We ran DFT-PBE on Ta2NbCN2 in Amm2 and found that its E_f is -0.90 eV atom⁻¹.
We ran PET-OMat-S (machine-learned potential) on ordered Ga0.25Al0.75Sb0.5As0.5 in #38 and found that its volume per atom is 26.8 Å³/atom.
We ran DFT-PBEsol on the As_Ge defect (site 1 of 3) in ordered Ge0.3Si0.7 in #44 (16.7% As substitution) and found that its unit-cell parameter a is 3.891 Å, its b-axis lattice constant is 3.889 Å, its cell length c is 27.33 Å, its ⟨d⟩ from the doped site to its 4 NNs is 2.447 Å and its relative change in volume per atom is -0.418 %.
When ordered HfSnSe0.5S3.5 in #1 is calculated with DFT-PBEsol, the average distance d_avg from Se to the 3 nearest atoms is 2.648 Å.